DFT results

Within HSE06, a (010) slab of chromium nickel boride Cr<sub>2</sub>NiB<sub>2</sub> (Immm) (thickness t = 10.8 Å) is found to have a density of states within about 0.2 eV of the Fermi energy of 0.380 states/eV per atom.

The (100) surface of YCoSi (P4/nmm) (5.9 Å film) was studied in HSE06, where its density of states within about 0.2 eV of the Fermi energy equals 0.491 states/eV per atom.

Within HISS, the platinum telluride Pt<sub>2</sub>Te (P6<sub>3</sub>/mmc) is found to have a density of states within about 0.2 eV of the Fermi energy of 0.361 states/eV per atom.

A (100) slab of palladium silver fluoride PdAgF<sub>4</sub> (C2/m) (thickness t = 14.3 Å) was studied in r2SCAN, where its density of states within about 0.2 eV of the Fermi energy equals 0.338 states/eV per atom.

The (010) surface of Y6ZnSe5 (C2/m) (6.1 Å film) was studied in r2SCAN, where its density of states within about 0.2 eV of the Fermi energy equals 0.529 states/eV per atom.

A freestanding sheet of VPtSe₃Te (Pm, no. 6) (2-layer slab) was studied in r2SCAN, where its density of states within about 0.2 eV of the Fermi energy equals 0.124 states/eV per atom, its spin polarization near E<sub>F</sub> equals 23.16 % and its max. atomic spin moment m<sub>s</sub> equals 1.367 μB.

A (001) slab of Au<sub>6</sub>Ag<sub>5</sub>In intermetallic (Immm) (thickness t = 12.2 Å) was studied in PBEsol (remark: doubtful), where its density of states within about 0.2 eV of the Fermi energy equals 0.337 states/eV per atom.

The (001) surface of TaNb4 (I4/m) (4.9 Å film) was studied in PBEsol, where its density of states within about 0.2 eV of the Fermi energy equals 0.850 states/eV per atom.

Within r2SCAN, a (100) slab of AgIn<sub>4</sub> intermetallic (I4/m) (thickness t = 10.3 Å) (remark: doubtful) is found to have a density of states within about 0.2 eV of the Fermi energy of 0.324 states/eV per atom.

A thin film exposing the (001) face of Fe<sub>2</sub>Pd<sub>6</sub>Ag intermetallic (thickness ≈ 8 Å, indices referred to the ordered cell) was studied in HSE06, where its density of states within about 0.2 eV of the Fermi energy equals 0.355 states/eV per atom, its spin polarization near E<sub>F</sub> equals -38.85 % and its max. atomic spin moment m<sub>s</sub> equals 3.696 μB.

Within r2SCAN, BaPdIn (C2/m) is found to have a density of states within about 0.2 eV of the Fermi energy of 0.624 states/eV per atom.

A (110) slab of copper gold telluride CuAu<sub>2</sub>Te<sub>4</sub> (C2/m) (thickness t = 7.9 Å) was studied in BEEF-vdW, where its density of states within about 0.2 eV of the Fermi energy equals 0.390 states/eV per atom.

An atomically thin sheet of Sb<sub>3</sub>Se<sub>4</sub> (R-3m) (layer number N = 1) was studied in optB86b-vdW, where its density of states within about 0.2 eV of the Fermi energy equals 0.366 states/eV per atom.

A (10-10) slab of ScPtNiGa intermetallic (P6<sub>3</sub>mc) (thickness t = 10.8 Å) was studied in r²SCAN+rVV10, where its density of states within about 0.2 eV of the Fermi energy equals 0.522 states/eV per atom.

A (11-20) slab of Pt<sub>2</sub>SnBi intermetallic (P-6m2) (thickness t = 8.5 Å) was studied in PBEsol (remark: doubtful), where its density of states within about 0.2 eV of the Fermi energy equals 0.529 states/eV per atom.

Within PBEsol, a (110) slab of Fe<sub>5</sub>Pt<sub>4</sub>Pd intermetallic (P2/m) (thickness t = 6.9 Å) is found to have a density of states within about 0.2 eV of the Fermi energy of 0.944 states/eV per atom, a spin polarization near E<sub>F</sub> of -57.99 % and a max. atomic spin moment m<sub>s</sub> of 3.129 μB.